Simulation summary

r2SCAN predicts that a neutral Rb monovacancy (next to 6 O and 3 Pt) in rubidium palladium platinum oxide (Rb2PdPtO4) (Pm) (32-atom cell, μ_i = μ_i(pure element)) has a ΔE_f of 3.55 eV. PET-OMAD-S (machine-learned potential) gives a neutral Zn monovacancy (site 4 of 6) in Mg-Zn-Ga compound Mg3Zn8Ga (Cm) (36-atom cell, μ_i = μ_i(pure element)) a ΔE_f of 0.32 eV. PET-OMAD-S (machine-learned potential) gives Li on the Rh site in CsCl-type RhAl (1 out of 32) an energy of substitution of 1.63 eV. optPBE-vdW predicts that a neutral Sc-on-Y antisite in YSc2Rh3 (P4/mmm) (24-atom cell, from the pure elements) (remark: doubtful: it includes the strain energy of another functional's geometry) has a ΔE_f of -0.38 eV. PBEsol predicts that neutral B on the Zn site in ZnB2CrO6 (R-3) (40-atom cell, μ_i = μ_i(pure element)) has a ΔE_f of 0.02 eV. PBEsol predicts that the (10-10) surface plane of U-Co-Sn compound UCoSn (P-62m) (6.0 Å slab) (remark: doubtful: differences from other cells or methods may come from unequal k-meshes, smearings or other settings) has a max. atomic spin moment m_s of 1.929 Bohr magnetons. mBEEF predicts that O on the F site in α-cristobalite-type BeF2 (1 out of 16) has a net spin magnetic moment per cell of 1 Bohr magnetons and a max. atomic spin moment m_s of 0.772 Bohr magnetons. r2SCAN gives the (010) surface plane of Sc-Ir-Co-Ga compound Sc2IrCoGa4 (Amm2) (10.2 Å slab) a specific surface energy of 1.74 J m⁻². PBEsol gives a neutral S monovacancy (site 2 of 2) in copper iridium sulfide (CuIrS2) (P2_1/m) (32-atom simulation cell) an average displacement of first-nearest-neighbor atoms away from the defect site of -0.513 angstrom and a largest displacement magnitude among host-lattice atoms of 1.768 angstrom. PBEsol gives the Pd-Ni compound Pd3Ni (C2/m) an electronic DOS in a window of about ±0.4 eV centered on the Fermi energy of 1.547 states/eV per atom, a spin polarization near E_F of -40.80 % and a max. atomic spin moment m_s of 0.852 Bohr magnetons. PET-OMat-S (machine-learned potential) predicts that the Sr-Mg-In compound Sr5MgIn4 (P4/mmm) (remark: doubtful: it relaxed to a cell whose proportions differ from the given one's by over 8%; without LO-TO splitting) has a highest phonon wavenumber at q = 0 (without LO–TO splitting) of 156 cm-1. sX-LDA predicts that the (001) surface of Ba2CaS3 (Immm) (13.0 Å film) has a calculated energy gap of 2.63 eV. r2SCAN predicts that silver zinc tin sulfide (Ag2ZnSnS4) (Pmc2_1) has a density of 4.744 g/cm3, a mean distance to the closest neighbouring atom of 2.393 angstrom, a lattice constant a of 7.735 angstrom, a lattice parameter b of 7.175 angstrom, a cell parameter along the c axis of 6.662 angstrom and an Ag–neighbour distance averaged over the 4 closest atoms of 2.565 angstrom. In experiments on Ag2ZnSnS4 (pirquitasite, I-4), the density is 4.822 g/cm³ (calculated from X-ray cell, X-ray diffraction). vdW-DF-cx gives the (11-20) surface plane of Ni-Ag-Cu compound NiAgCu2 (R3m) (6.6 Å slab) a magnetic moment of 0.09 Bohr magnetons per atom. PBEsol predicts that the (001) surface plane of Mo-Pt compound MoPt2 (Immm) (12.4 Å slab) has a specific surface energy of 2.67 J m⁻². PBEsol predicts that zinc tin bismuth antimonide (ZnSnBiSb) (Cc) has a Bi–neighbour distance averaged over the 4 closest atoms of 2.807 angstrom.